Simulation summary

r²SCAN+rVV10 predicts that TiMo₂Te₄ (C2/m, monoclinic) has an average volume per atom of 24 Å3/atom. r²SCAN+U gives Cs₂NiFeO₄ (P2₁, monoclinic) a largest local moment of 3.63 μB, a μ_0M_s of 0.00 T and an energy of the lowest non-ferromagnetic order relative to the ferromagnetic state of -357 meV per magnetic atom. r²SCAN+rVV10 predicts that SiTeSe (P2₁/c, monoclinic) has a mass per unit volume of 4.31 g/cm^3, a formation energy with respect to competing phases of 1 meV atom⁻¹ and an atomisation energy per atom of 3.63 eV per atom. r²SCAN predicts that Cs3Li2I5 (Pnma) has a net magnetic moment μ of 0.0 Bohr magnetons per atom. r²SCAN+rVV10 gives ScSn₂Bi₃ (R3̄m, rhombohedral) a mass per unit volume of 8.34 g/cm^3, a formation energy with respect to competing phases of 144 meV atom⁻¹, an atomisation energy per atom of 3.27 eV per atom and a DOS(E_F) of 0.66 per eV per atom. r²SCAN+rVV10 gives Mo₂Sb₃P₂ (P1̄, triclinic) a net magnetic moment μ of 0.0 Bohr magnetons per atom. r²SCAN+U+rVV10 predicts that CaCu3MnTc3O12 (R-3) has a largest local moment of 2.80 μB, a μ_0M_s of 0.17 T and an absolute value of the spin polarization at E_F of 100 %. r²SCAN+U predicts that Ni₂HfO₅ (R32, rhombohedral) has a heat of formation of -1.6 eV per atom. r²SCAN+rVV10 predicts that LaYGa₂O₆ (C2/c, monoclinic) has a mass per unit volume of 5.57 g/cm^3, a formation energy with respect to competing phases of 41 meV atom⁻¹ and an atomisation energy per atom of 6.20 eV per atom. r²SCAN+DMFT at 600 K with a fixed double counting, paramagnetic gives La2Fe2GaGe3 (P1) (double counting: fixed, bands: r2scan, kelvin: 600) a paramagnetic DMFT band gap of 0.0 eV, a largest long-lived local moment along one axis in paramagnetic DMFT of 1.34 μB and a maximum root-mean-square z component of the instantaneous local moment in DMFT of 2.17 μB. r²SCAN predicts that Sr₂GaTaO₆ (I4/m, tetragonal) has a heat of formation of -3.1 eV per atom. r²SCAN predicts that VRhGa₂ (Imma, orthorhombic) has a heat of formation of -0.5 eV per atom. r²SCAN predicts that the ThAgSbO(112) surface (P4/nmm, tetragonal) has a surface energy of 0.8 J/m^2. r²SCAN+rVV10 gives Fr₄SrCdTe₄ (I222, orthorhombic) a modulus of rigidity of 4 GPa and an elastic modulus (E) of 10 GPa. r²SCAN predicts that the LuMnSi(201) surface (Pnma, orthorhombic) has a surface energy of 1.7 J/m^2. r²SCAN predicts that CuGa₂Si₂ (Cmcm, orthorhombic) has an average volume per atom of 18 Å3/atom.